First-principles data

RPBE + transition-state theory with r2SCAN vibrations predicts that Al8Mo3 (C2/m) (0.2 at.% excess Al, cell with β = 101°) (remark: the same calculation in r2SCAN missed its lab check on diffusion in compounds; a lower path may exist) has a diffusion activation energy Q of Al in the c direction at 300 °C (net atomic transport, not tracer) of 3.45 eV, a log10 of the mass-transport (non-tracer) diffusion coefficient of Al along the c axis in cm²/s at 100 °C of -47.6, a log10 of the mass-transport (non-tracer) diffusion coefficient of Al along the c axis in cm²/s at 300 °C of -31.3 and a log10 of the mass-transport (non-tracer) diffusion coefficient of Al along the c axis in cm²/s at 400 °C of -26.8. r2SCAN + transition-state theory with r2SCAN vibrations gives CaAl4 (I4/mmm, tetragonal) (0.2 at.% excess Al) (remark: this method missed its lab check on diffusion in compounds; a lower path may exist) a diffusion activation energy Q of Al in the c direction at 300 °C (net atomic transport, not tracer) of 1.19 eV, a log10 of the mass-transport (non-tracer) diffusion coefficient of Al along the c axis in cm²/s at 100 °C of -18.2, a log10 of the mass-transport (non-tracer) diffusion coefficient of Al along the c axis in cm²/s at 300 °C of -12.6, a log10 of the mass-transport (non-tracer) diffusion coefficient of Al along the c axis in cm²/s at 400 °C of -11.1, a D_0 of Al for net transport (not tracer), ∥ c of 0.007 cm²/s and an activation volume ΔV* of the net-transport diffusion coefficient of Al along c (not the tracer coefficient) of -0.12 atomic volumes. PBEsol + transition-state theory with r2SCAN vibrations predicts that Al3Zr (I4/mmm) (0.2 at.% excess Zr, D023 structure) (remark: the same calculation in r2SCAN missed its lab check on diffusion in compounds; a lower path may exist) has an E_a(Al, ⊥ c, 300 °C) for net transport, non-tracer of 2.18 eV, a base-10 logarithm of the in-plane (basal) diffusion coefficient of Al for net transport rather than tracer motion, in cm²/s, at 100 °C of -32.1, a base-10 logarithm of the in-plane (basal) diffusion coefficient of Al for net transport rather than tracer motion, in cm²/s, at 300 °C of -21.9 and a base-10 logarithm of the in-plane (basal) diffusion coefficient of Al for net transport rather than tracer motion, in cm²/s, at 400 °C of -19.0. r2SCAN + transition-state theory with r2SCAN vibrations predicts that Al2Ti (Cmmm) (stoichiometric crystal, with the a axis shorter than b) (remark: this method missed its lab check on diffusion in compounds; a lower path may exist) has a diffusion activation energy Q of Al in the c direction at 300 °C (net atomic transport, not tracer) of 2.91 eV, a log10 of the mass-transport (non-tracer) diffusion coefficient of Al along the c axis in cm²/s at 100 °C of -40.8, a log10 of the mass-transport (non-tracer) diffusion coefficient of Al along the c axis in cm²/s at 300 °C of -27.1, a log10 of the mass-transport (non-tracer) diffusion coefficient of Al along the c axis in cm²/s at 400 °C of -23.3, a D_0 of Al for net transport (not tracer), ∥ c of 0.03 cm²/s and an activation volume ΔV* of the net-transport diffusion coefficient of Al along c (not the tracer coefficient) of 0.90 atomic volumes. PBEsol + transition-state theory with r2SCAN vibrations gives AlZr3 (Pm-3m, cubic) (0.2 at.% excess Al) (remark: the same calculation in r2SCAN missed its lab check on diffusion in compounds; leaves out a mechanism that could be faster; a lower path may exist) an activation energy for net-transport (not tracer) diffusion of Al at 300 °C of 2.85 eV, a log10 of the mass-transport (non-tracer) diffusion coefficient of Al in cm²/s at 100 °C of -42.1, a log10 of the mass-transport (non-tracer) diffusion coefficient of Al in cm²/s at 300 °C of -28.7 and a log10 of the mass-transport (non-tracer) diffusion coefficient of Al in cm²/s at 400 °C of -25.0. r2SCAN + transition-state theory with r2SCAN vibrations predicts that vanadium trialuminide (I4/mmm, tetragonal) (0.2 at.% excess V, D022 structure) (remark: this method missed its lab check on diffusion in compounds; a lower path may exist) has an E_a(Al, ⊥ c, 300 °C) for net transport, non-tracer of 2.41 eV, a base-10 logarithm of the in-plane (basal) diffusion coefficient of Al for net transport rather than tracer motion, in cm²/s, at 100 °C of -34.6, a base-10 logarithm of the in-plane (basal) diffusion coefficient of Al for net transport rather than tracer motion, in cm²/s, at 300 °C of -23.2, a base-10 logarithm of the in-plane (basal) diffusion coefficient of Al for net transport rather than tracer motion, in cm²/s, at 400 °C of -20.1, a basal-plane Arrhenius prefactor of the net-transport diffusivity of Al, not tracer of 0.01 cm²/s and an activation volume of the non-tracer, net-transport diffusivity of Al within the ab plane of 0.85 atomic volumes. PBEsol + transition-state theory with r2SCAN vibrations gives LuAl2 (Fd-3m, cubic) (0.2 at.% excess Lu) (remark: the same calculation in r2SCAN missed its lab check on diffusion in compounds; a lower path may exist) an activation energy for net-transport (not tracer) diffusion of Al at 300 °C of 1.81 eV, a log10 of the mass-transport (non-tracer) diffusion coefficient of Al in cm²/s at 100 °C of -26.7, a log10 of the mass-transport (non-tracer) diffusion coefficient of Al in cm²/s at 300 °C of -18.2 and a log10 of the mass-transport (non-tracer) diffusion coefficient of Al in cm²/s at 400 °C of -15.8. PBEsol + transition-state theory with r2SCAN vibrations gives YAl3 (P6_3/mmc, hexagonal) (0.2 at.% excess Y) (remark: the same calculation in r2SCAN missed its lab check on diffusion in compounds; a lower path may exist) a diffusion activation energy Q of Al in the c direction at 300 °C (net atomic transport, not tracer) of 1.46 eV, a log10 of the mass-transport (non-tracer) diffusion coefficient of Al along the c axis in cm²/s at 100 °C of -23.7, a log10 of the mass-transport (non-tracer) diffusion coefficient of Al along the c axis in cm²/s at 300 °C of -16.9 and a log10 of the mass-transport (non-tracer) diffusion coefficient of Al along the c axis in cm²/s at 400 °C of -15.0. PBEsol + transition-state theory with r2SCAN vibrations gives AlHf (Cmcm, orthorhombic) (stoichiometric crystal) (remark: the same calculation in r2SCAN missed its lab check on diffusion in compounds; a lower path may exist) an E_a of the net-transport (non-tracer) diffusivity of Al along b at 300 °C of 4.55 eV, a log10 of the mass-transport (non-tracer) diffusion coefficient of Al along the b axis in cm²/s at 100 °C of -61.0, a log10 of the mass-transport (non-tracer) diffusion coefficient of Al along the b axis in cm²/s at 300 °C of -39.5 and a log10 of the mass-transport (non-tracer) diffusion coefficient of Al along the b axis in cm²/s at 400 °C of -33.6. r2SCAN + transition-state theory with r2SCAN vibrations predicts that AlAu (P2_1/m, monoclinic) (0.2 at.% excess Al, cell with β = 92°) (remark: this method missed its lab check on diffusion in compounds; a lower path may exist) has a Arrhenius activation energy at 300 °C of the net-transport (not tracer) diffusivity of Al (across (100)) of 2.01 eV, a log10 of the net-transport (not tracer) diffusivity of Al in cm²/s at 100 °C (across (100)) of -25.4, a log10 of the net-transport (not tracer) diffusivity of Al in cm²/s at 300 °C (across (100)) of -17.5, a log10 of the net-transport (not tracer) diffusivity of Al in cm²/s at 400 °C (across (100)) of -14.8, a pre-exponential factor D_0 for net-transport (not tracer) diffusion of Al across (100) of 2 cm²/s and an activation volume of the net-transport (not tracer) diffusivity of Al (across (100)) of 0.79 atomic volumes. RPBE + transition-state theory with r2SCAN vibrations predicts that Al3Pd2 (P-3m1, trigonal) (stoichiometric crystal) (remark: the same calculation in r2SCAN missed its lab check on diffusion in compounds; a lower path may exist) has an E_a(Al, ⊥ c, 300 °C) for net transport, non-tracer of 1.30 eV, a base-10 logarithm of the in-plane (basal) diffusion coefficient of Al for net transport rather than tracer motion, in cm²/s, at 100 °C of -18.3, a base-10 logarithm of the in-plane (basal) diffusion coefficient of Al for net transport rather than tracer motion, in cm²/s, at 300 °C of -12.2 and a base-10 logarithm of the in-plane (basal) diffusion coefficient of Al for net transport rather than tracer motion, in cm²/s, at 400 °C of -10.5. r2SCAN + transition-state theory with r2SCAN vibrations predicts that Zr4Al3 (P6/mmm) (stoichiometric crystal) (remark: this method missed its lab check on diffusion in compounds; leaves out a mechanism that could be faster; a lower path may exist) has a diffusion activation energy Q of Al in the c direction at 300 °C (net atomic transport, not tracer) of 5.43 eV, a log10 of the mass-transport (non-tracer) diffusion coefficient of Al along the c axis in cm²/s at 100 °C of -71.5, a log10 of the mass-transport (non-tracer) diffusion coefficient of Al along the c axis in cm²/s at 300 °C of -45.9, a log10 of the mass-transport (non-tracer) diffusion coefficient of Al along the c axis in cm²/s at 400 °C of -38.8, a D_0 of Al for net transport (not tracer), ∥ c of 70 cm²/s and an activation volume ΔV* of the net-transport diffusion coefficient of Al along c (not the tracer coefficient) of 0.46 atomic volumes. PBEsol + transition-state theory with r2SCAN vibrations gives scandium trialuminide (Pm-3m, cubic) (stoichiometric crystal) (remark: the same calculation in r2SCAN missed its lab check on diffusion in compounds; a lower path may exist) an activation energy for net-transport (not tracer) diffusion of Al at 300 °C of 2.27 eV, a log10 of the mass-transport (non-tracer) diffusion coefficient of Al in cm²/s at 100 °C of -32.1, a log10 of the mass-transport (non-tracer) diffusion coefficient of Al in cm²/s at 300 °C of -21.4 and a log10 of the mass-transport (non-tracer) diffusion coefficient of Al in cm²/s at 400 °C of -18.4. r2SCAN + transition-state theory with r2SCAN vibrations gives tantalum trialuminide (I4/mmm, tetragonal) (0.2 at.% excess Ta, D022 structure) (remark: this method missed its lab check on diffusion in compounds; a lower path may exist) an E_a(Al, ⊥ c, 300 °C) for net transport, non-tracer of 2.52 eV, a base-10 logarithm of the in-plane (basal) diffusion coefficient of Al for net transport rather than tracer motion, in cm²/s, at 100 °C of -36.0, a base-10 logarithm of the in-plane (basal) diffusion coefficient of Al for net transport rather than tracer motion, in cm²/s, at 300 °C of -24.2, a base-10 logarithm of the in-plane (basal) diffusion coefficient of Al for net transport rather than tracer motion, in cm²/s, at 400 °C of -20.9, a basal-plane Arrhenius prefactor of the net-transport diffusivity of Al, not tracer of 0.009 cm²/s and an activation volume of the non-tracer, net-transport diffusivity of Al within the ab plane of 0.87 atomic volumes. r2SCAN + transition-state theory with r2SCAN vibrations predicts that Al3Os2 (I4/mmm, tetragonal) (0.2 at.% excess Al) (remark: this method missed its lab check on diffusion in compounds; uses lower magnetic states in which it wasn't relaxed; a lower path may exist) has an E_a(Al, ⊥ c, 300 °C) for net transport, non-tracer of 3.03 eV, a base-10 logarithm of the in-plane (basal) diffusion coefficient of Al for net transport rather than tracer motion, in cm²/s, at 100 °C of -47.8, a base-10 logarithm of the in-plane (basal) diffusion coefficient of Al for net transport rather than tracer motion, in cm²/s, at 300 °C of -33.5, a base-10 logarithm of the in-plane (basal) diffusion coefficient of Al for net transport rather than tracer motion, in cm²/s, at 400 °C of -29.6, a basal-plane Arrhenius prefactor of the net-transport diffusivity of Al, not tracer of 1e-07 cm²/s and an activation volume of the non-tracer, net-transport diffusivity of Al within the ab plane of 0.75 atomic volumes. RPBE + transition-state theory with r2SCAN vibrations gives ruthenium aluminide (Pm-3m, cubic) (0.2 at.% excess Al) (remark: the same calculation in r2SCAN missed its lab check on diffusion in compounds; uses lower magnetic states in which it wasn't relaxed; a lower path may exist) an activation energy for net-transport (not tracer) diffusion of Al at 300 °C of 2.93 eV, a log10 of the mass-transport (non-tracer) diffusion coefficient of Al in cm²/s at 100 °C of -44.7, a log10 of the mass-transport (non-tracer) diffusion coefficient of Al in cm²/s at 300 °C of -30.9 and a log10 of the mass-transport (non-tracer) diffusion coefficient of Al in cm²/s at 400 °C of -27.1.